{"compound": "(010)-oriented O2PbZn surface", "space_group": "P21/m, monoclinic", "system": "12.9 Å film", "method": "MACE-MPA-0+D3(BJ) (machine-learned potential)", "remark": "doubtful: the cells may differ in a second way, such as a distortion that only some of them made, so their differences needn't come from the stated change", "surface energy [J/m²]": 0.6}
{"compound": "(100)-oriented Rh5Ru surface", "space_group": "C2/m, monoclinic", "system": "22.7 Å film", "method": "PET-OMat-S (machine-learned potential)", "surface energy [J/m²]": 2.4}
{"compound": "(110)-oriented ordered Ta0.5Nb0.5C surface", "space_group": "P4/mmm, tetragonal", "system": "8.9 Å film", "method": "DFT (PBEsol)", "remark": "doubtful: it includes the strain energy of another functional's geometry", "surface energy [J/m²]": 1.7}
{"compound": "(010)-oriented ordered Zr1.5Ti0.5N surface", "space_group": "Amm2, orthorhombic", "system": "7.7 Å film", "method": "DFT (PBE)", "surface energy [J/m²]": 2.1}
{"compound": "(10-10)-oriented wurtzite SZn surface", "space_group": "P63mc, hexagonal", "system": "16.7 Å film", "method": "DFT (PBE)", "surface energy [J/m²]": 0.4}
{"compound": "InGaN2", "space_group": "P3m1", "system": "(11-20) surface, 5.1 Å film", "method": "DFT (PBE)", "surface energy [J/m²]": 1.3}
{"compound": "(010)-oriented GeSb2SnTe5 surface", "space_group": "Cm, monoclinic", "system": "9.3 Å film", "method": "DFT (PBEsol)", "remark": "doubtful: it includes the strain energy of another functional's geometry", "surface energy [J/m²]": 0.3}
{"compound": "antifluorite Rb2Se", "space_group": "Fm-3m", "system": "(110) surface, 17.2 Å film", "method": "r²SCAN+D3(BJ)-ATM", "surface energy [J/m²]": 0.3}